Compound  Space group  System  Theory  Remark  Result
amorphous In-Ga-Zn oxide (In:Ga:Zn = 4:2:3)  -  In atom (bonded to 5 O; to 6 O without the defect; 2.96 Å from the defect) at interstitial H (charge +1; as a hydroxyl; nearest metals Zn at 2.3 Å, Zn at 2.6 Å, Zn at 2.7 Å, In at 2.8 Å and In at 2.8 Å)  HSE06 on r2SCAN geometries  such values missed their lab check, which had only other elements; a learned potential made the glass  ¹¹⁵In quadrupolar coupling constant C_Q 290 MHz
the second transition state in the aqueous cleavage of the Si-C bond of Si(OH)F2-CH2SiH3 (a cluster model of SiC or SiCO) by HF  -  3 further explicit waters, etchant at 1 mol/L, associative path; at this point: Si-C breaks and H transfer  B3LYP-D4/C-PCM  -  r(Si–C_leaving) 2.025 Å; imaginary frequency magnitude 1228 cm⁻¹
elementary step Al(acac)(N(CH3)2)2* → Al(acac)(N(CH3)2)* + N(CH3)2* over NiAl(110) with mixed Al/Ni termination  -  acac: acetylacetonate  harmonic transition-state theory on optB88-vdW//rev-vdW-DF2  the same calculation in rev-vdW-DF2 missed its lab check on barriers  log10 of the forward rate constant in s⁻¹ at 200 °C 9.9; log10 of the forward rate constant in s⁻¹ at 300 °C 10.5; log10 of the forward rate constant in s⁻¹ at 400 °C 10.9; lg(k_rev/s⁻¹) at 300 °C, site-normalised, unit coverages 9.1; log10 of the reactive sticking coefficient at 300 °C 0.0
gas-phase dissociative ionization e⁻ + ZnCl(OtBu) → Zn(OtBu) + Cl⁺ + 2 e⁻  -  -  B2GP-PLYP-D3(BJ)//ωB97X-D3(BJ)  not checked against measurements  thermochemical threshold at 0 K 17.32 eV
Re3B  Cmcm  -  r2SCAN+SOC  not checked against measurements; the lattice has imaginary phonons at 295 K in one or more functionals  specific Sharvin conductance, (001) plane 0.737 ×10¹⁵ S/m²; specific Sharvin conductance, (100) plane 0.859 ×10¹⁵ S/m²; specific Sharvin conductance, (010) plane 0.461 ×10¹⁵ S/m²; specific Sharvin conductance, (110) plane 0.833 ×10¹⁵ S/m²; specific Sharvin conductance, (101) plane 0.871 ×10¹⁵ S/m²; specific Sharvin conductance, (011) plane 0.681 ×10¹⁵ S/m²
non-crystalline InGaZnO4  -  O atom (bonded to 1 In, 1 Ga and 1 Zn; to 1 In, 1 Ga and 2 Zn without the defect; 2.72 Å from the defect) at an O vacancy (charge 0; the missing O was bonded to 1 In, 1 Ga and 1 Zn; nearest metals In at 1.4 Å, Ga at 1.6 Å, Zn at 2.3 Å, Zn at 2.8 Å and Zn at 3.0 Å)  r2SCAN meta-GGA  not checked against measurements; a learned potential made the glass; with the core hole its sign may differ  initial-state O 1s binding energy relative to the average for oxygen in the defect-free film -0.09 eV; O 1s binding energy shift in the initial-state approximation, relative to the same atom without the defect 0.08 eV
bare Mo(110) surface  -  MoCl5 adsorbed on a full inhibitor layer of 2,2,6,6-tetramethyl-3,5-heptanedione (enol) (bound by Hthd → C11H19O2* + ½ H2; 1.3 per nm²), lateral cell area: 1.54 nm²  r2SCAN+rVV10  -  closest Cl···Mo contact, Cl of the molecule to Mo of the surface 2.47 Å; d_min(Mo_mol–Mo_surf) 2.57 Å; elevation of the precursor's Mo above the highest non-hydrogen atom of the undisturbed layer -2.4 Å; Bader charge of the adsorbate -2.11 e
pristine RuAl(110)  -  intact adsorbed ZnEt2, surface coverage 1.00 nm⁻²  r2SCAN on r2SCAN+rVV10 geometries  at best metastable, as a reacted form is lower  surface work function in the presence of the adsorbate 4.11 eV
reaction cyclo[CH2CH2CH2CH2CH2]* → cyclo[CH2CH2CH2CH2CH]* + H* on Al-terminated γ-TiAl(110)  -  -  r2SCAN+rVV10//rev-vdW-DF2  the same calculation in rev-vdW-DF2 missed its lab check; the slab's lower magnetic state isn't used  forward activation barrier from the adsorbed reactant 1.45 eV; apparent activation energy relative to the gas-phase reactant 1.10 eV
Al3Sc  Pm-3m  N_i diffusion, exposed to N2 at 1 bar, extrapolated from infinite dilution, ignoring compound formation  r2SCAN + harmonic transition-state theory  not checked against measurements; beyond the dilute limit, so only a formal value  log10 permeability in atoms/(m·s) at 100 °C 12.1; log10 permeability in atoms/(m·s) at 400 °C 14.7; log10 permeability in atoms/(m·s) at 800 °C 16.0
*NbF5 + *SiI3 → *NbF4 + *SiFI3 on Si-terminated NbSi2(10-12)  -  -  harmonic transition-state theory on RPBE//rev-vdW-DF2  further bonds break past the saddle  log₁₀(k1/s⁻¹), forward step, per site with θ = 1 for each adsorbed reactant, T = 200 °C 3.0; log₁₀(k1/s⁻¹), forward step, per site with θ = 1 for each adsorbed reactant, T = 300 °C 4.5; log₁₀(k1/s⁻¹), forward step, per site with θ = 1 for each adsorbed reactant, T = 400 °C 5.6; lg(k_rev/s⁻¹) at 300 °C, site-normalised, unit coverages 0.1
GaAs  F-43m  ordered substitutional alloy with C occupying 1/8 of the Ga sites, charge-neutral Ga7CAs8 cell with F-43m symmetry, under [111] uniaxial tensile stress, remaining stresses zero  r2SCAN meta-GGA  run without spin, though a magnetic state lies lower at the highest stress; on a k-mesh that may miss the band edges  calculated energy gap Eg at 0% elongation (top of the filled states to bottom of the empty states, vanishing if the solute adds free electrons or holes) 0.00 eV; calculated energy gap Eg at 1% elongation (top of the filled states to bottom of the empty states, vanishing if the solute adds free electrons or holes) 0.00 eV; calculated energy gap Eg at 2.5% elongation (top of the filled states to bottom of the empty states, vanishing if the solute adds free electrons or holes) 0.00 eV; calculated energy gap Eg at 5% elongation (top of the filled states to bottom of the empty states, vanishing if the solute adds free electrons or holes) 0.00 eV; calculated energy gap Eg at 6.2% elongation (top of the filled states to bottom of the empty states, vanishing if the solute adds free electrons or holes) 0.00 eV; calculated energy gap Eg at 7.5% elongation (top of the filled states to bottom of the empty states, vanishing if the solute adds free electrons or holes) 0.00 eV